First-principles data

Task: estimate the DFT (PBEsol) result for the (100) surface plane of Rh-Cu-Al compound RhCuAl4 (I422) (8.9 Å thin film).
Answer: work function Φ 4.17 eV

Task: estimate the LAK result for the neutral V_{N} defect in CuAu-ordered Ga0.5Al0.5N (pure-element reservoirs, 32-atom supercell) (remark: doubtful: it includes the strain energy of another functional's geometry).
Answer: E_form 5.32 eV

Q: What does vdW-DF-C09 give for BaFe2P2O8(100) surface (P-1) (12.1 Å thin film)?
A: The net magnetization is 0.62 μ_B/atom.

Q: What does PET-OMAD-S (machine-learned potential) give for Pb3SiGe2Sn2 (Fmm2)?
A: The bulk modulus B0 is 42 GPa.

Task: estimate the DFT (PBEsol) result for the Al_{Ni} defect (next to 12 Ni) in Cu-Ni compound CuNi7 (Fm-3m) (1 in every 28 substituted).
Answer: density of states N(E) averaged over approximately EF ± 0.4 eV 1.395 states/eV per atom, spin polarisation near the Fermi level -48.58 % and highest spin moment of any atom 0.518 Bohr magnetons

Q: What does DFT (PBEsol) give for the (100) surface plane of CoPdSi2 (cobalt palladium silicide) (P21) (13.9 Å thin film) (remark: doubtful: it includes the strain energy of another functional's geometry)?
A: The specific surface energy is 1.16 J/m2.

Task: estimate the LAK result for the Se_{As} defect in In3AsSb2 (P3m1) (1 in every 4 substituted).
Answer: density of states N(E) averaged over approximately EF ± 0.4 eV 0.110 states/eV per atom

Q: What does DFT (PBEsol) give for FeCo8Se4S4 (I4/mmm) (remark: doubtful: the cell and its end members may not have kept one structure)?
A: The excess enthalpy over a mechanical mixture of Fm-3m FeCo8S8 and Fm-3m FeCo8Se8 is 25.55 meV per atom.

Task: estimate the r2SCAN meta-GGA result for the (100) surface of AgCuAl (Imm2) (6.0 Å film).
Answer: mean NN distance 2.530 Å, distance between the top and bottom atomic planes of the slab 4.501 Å and minimum distance between any two atoms 2.429 Å

Task: estimate the DFT (PBEsol) result for the (100) surface of InGa2As3 (Imm2) (8.1 Å film).
Answer: valence band maximum below the vacuum level 4.93 eV

Task: estimate the HSE06 hybrid DFT result for MnZnO2 (manganese zinc oxide) (P1).
Answer: calculated largest energy gap near the Fermi level 1.893 eV, calculated E_gap (HOMO-LUMO) 1.893 eV and highest spin moment of any atom 4.014 Bohr magnetons

Q: What does DFT (PBE) give for B1 tantalum carbide (remark: doubtful: it includes the strain energy of another functional's geometry)?
A: The ΔEf is -0.64 eV atom⁻¹.
As measured, it has a formation enthalpy of -34.3 kcal/mol (298 K).

Q: What does DFT (PBE) give for Zn2HfO4 (zinc hafnium oxide) (Fd-3m)?
A: The lattice parameter a is 8.764 Å.

Q: What does MACE-MPA-0 (machine-learned potential) give for the Zr-Co-Al-Ga compound Zr6CoAlGa (P-6)?
A: The speed of sound (shear waves, polycrystal) is 2.639 km/s and the Debye temperature from elastic constants is 324.6 K.

Task: estimate the DFT (PBE) result for CaCo2As2 (I4/mmm).
Answer: atomic volume 16.6 Å3/atom

Task: estimate the optB88-vdW result for half-Heusler LuNiSb (F-43m).
Answer: calculated min. direct gap 1.248 eV